Calculated properties

[r²SCAN+rVV10] low-cristobalite SiO₂ (101) facet terminated by single silanols at 4.9/nm², C atom (in C6H17N3Sn; bonded to 3 H and N; one of 5 alike) of the adsorbed product of the step O-Sn(NMe2)3* + H → O-Sn(NMe2)2(NMeCH2)* + H2 (earlier: Sn(NMe2)4 binds at O-H and loses NMe2 as HNMe2), coverage 0.61 per nm² (remark: the product may have lower forms): smallest bond length d(C–H) = 1.09 Å, length of the longest carbon–hydrogen bond = 1.10 Å, length of the C–N bond = 1.47 Å, height above the topmost non-hydrogen atom of the adsorbate-free surface = 2.0 Å
[r²SCAN+rVV10] bare monoclinic HfO2(-111), C atom (in C4H12NSi; bonded to 3 H and N; one of 2 alike) of reacted SiMe2(NMe2)2 (split into C4H12NSi (on Hf and O) and C2H6N (on Hf)), coverage 0.76 per nm² (remark: other products may be lower): smallest bond length d(C–H) = 1.09 Å, length of the longest carbon–hydrogen bond = 1.10 Å, length of the C–N bond = 1.47 Å, height above the topmost non-hydrogen atom of the adsorbate-free surface = 2.2 Å
[r²SCAN+rVV10] Mo(110) (clean surface), C atom (in CH3; bonded to 3 H, and to 3 Mo of the surface; one of 2 alike) of reacted GaMe3 (split into CH3Ga (on Mo) and 2 × CH3 (on Mo)), coverage 0.89 per nm² (remark: other products may be lower): smallest bond length d(C–H) = 1.11 Å, length of the longest carbon–hydrogen bond = 1.12 Å, shortest adsorbate–surface C–Mo distance = 2.26 Å, length of the longest bond from carbon to surface molybdenum = 2.47 Å, height above the topmost non-hydrogen atom of the adsorbate-free surface = 1.8 Å
[r²SCAN+rVV10] bare RuAl (110) substrate, C atom (bonded to 3 H and N; one of 2 alike) of intact adsorbed SiMe3(NMe2), coverage 1.00 per nm²: smallest bond length d(C–H) = 1.09 Å, length of the longest carbon–hydrogen bond = 1.10 Å, length of the C–N bond = 1.48 Å, height above the topmost non-hydrogen atom of the adsorbate-free surface = 3.0 Å
[r²SCAN+rVV10] Ru(0001) slab with an ordered (2×2) overlayer of O adatoms in threefold hcp positions (¼ monolayer), C atom (bonded to 2 H and 2 C; one of 2 alike) of intact adsorbed (benzene)(1,3-cyclohexadiene)ruthenium, coverage 0.99 per nm²: smallest bond length d(C–H) = 1.09 Å, length of the longest carbon–hydrogen bond = 1.10 Å, length of the shortest carbon–carbon bond = 1.51 Å, d_max(C–C) = 1.53 Å, height above the topmost non-hydrogen atom of the adsorbate-free surface = 2.6 Å
[r²SCAN+rVV10] bare a-InGaZnO₄, C atom (bonded to 3 H and N; one of 10 alike) of intact adsorbed Ta(NMe2)5, coverage 0.86 per nm² (remark: one small patch, and a learned potential made the glass; partly dissociated, with a bond stretched by over 18%; at best metastable, as a reacted form is lower; a bond of the surface opens): smallest bond length d(C–H) = 1.09 Å, length of the longest carbon–hydrogen bond = 1.10 Å, length of the C–N bond = 1.45 Å, height above the topmost non-hydrogen atom of the adsorbate-free surface = 2.8 Å
[r²SCAN+rVV10] (0001) face of beta-Si₃N₄ bearing 6.0 NH₂ and 6.0 NH species per square nanometre, C atom (in C9H17HfN2; bonded to 3 H and N; one of 4 alike) of the adsorbed product of the step N-H* + HfCp(NMe2)3 → N-Hf(C5H5)(NMe2)2* + HNMe2, coverage 0.67 per nm² (remark: the product may have lower forms): smallest bond length d(C–H) = 1.09 Å, length of the longest carbon–hydrogen bond = 1.10 Å, length of the C–N bond = 1.46 Å, height above the topmost non-hydrogen atom of the adsorbate-free surface = 3.1 Å